DFT results

rSCAN gives MoMnInScO6 (#146) (remark: doubtful: it includes the strain energy of another functional's geometry) a ΔE_mix vs. R3 Sc2MnMoO6 and R3 In2MnMoO6 of -15.47 meV atom⁻¹.